DFT results

HSE06 (relaxed in HSE06) run on V_O in low-density a-InGaZnO4 (5.53 g/cm³), 168-atom sample no. 5 (remark: a learned potential made the glass; not checked against measurements; the RPA puts such levels lower in energy; corrected for the glass's own relaxation) finished: transition level below conduction band (+2/0, between each charge's most stable site) = -0.03 eV
RPBE on rescaled r²SCAN geometries run on Mo (space group Im-3m) (remark: not checked against measurements) finished: bulk ballistic conductance per area at 300 K (along [10-1]) = 1.17 ×10¹⁵ S/m²
PBEsol (partly with r²SCAN force constants) + T-matrix and Boltzmann transport run on α-Al2O3 (space group R-3c), Bi on Al's site, neutral, averaged over directions (remark: the same calculation in r2SCAN missed its lab check; may not be converged in the phonon mesh) finished: lattice thermal conductivity at 300 K (1e17 defects/cm³) = 36.4 W/(m K), lattice thermal conductivity at 300 K (1e18 defects/cm³) = 36.0 W/(m K), lattice thermal conductivity at 300 K (1e19 defects/cm³) = 33.2 W/(m K), lattice thermal conductivity at 300 K (1e20 defects/cm³) = 23.0 W/(m K), lattice thermal conductivity at 300 K (1e21 defects/cm³) = 8.78 W/(m K)
a mean-field microkinetic model on RPBE//rev-vdW-DF2 (worse than guessing on published processes) run on thermal ALD of Ru on Ru(0001) using Ru(chd)(CO)3 and NH3, doses: 10 Pa for 2 s then 100 Pa for 10 s, with 5 s purges, chd: 1,3-cyclohexadiene (remark: this model missed its lab check; the model has no sink for the precursor's carbon, so any that stays limits growth; unlimited, CVD-like growth from an endless supply of gas, with solid C favoured) finished: net Ru growth per cycle (300 °C) = 2900 atoms/nm², net Ru growth per cycle (400 °C) = 3700 atoms/nm²
PBEsol ΔSCF on r²SCAN+rVV10 geometries run on bare (111)-oriented iridium surface, C atom (bonded to H and 2 C, and to Ir of the surface; one of 2 alike) of intact adsorbed pyrrole, coverage 0.98 per nm² (remark: not checked against measurements) finished: core-level C 1s binding-energy shift (relative to C bonded to H and 2 C in gaseous pyrrole, after adding the adsorbate-free surface's work function) = 0.32 eV
r²SCAN+rVV10//rev-vdW-DF2 run on B–Cl bond scission of BCl* to B* + Cl* over Co(0001) (remark: the same calculation in rev-vdW-DF2 missed its lab check) finished: activation barrier from the adsorbed reactant = 0.94 eV
r²SCAN+rVV10 run on one Pd atom on suspended single-layer 1T-HfS2 with a closest-spaced pair of V_S, one per face, where it lands, in a periodic sheet of 46 atoms finished: highest filled level relative to the vacuum (on the atom's side) = -4.97 eV, lowest empty level relative to the vacuum (on the atom's side) = -4.84 eV
B2GP-PLYP-D3(BJ)//ωB97X-D3(BJ) run on cleavage of the IrH(CO)–CO bond in gas-phase IrH(CO)2 (remark: not checked against measurements) finished: bond dissociation energy at 0 K = 2.15 eV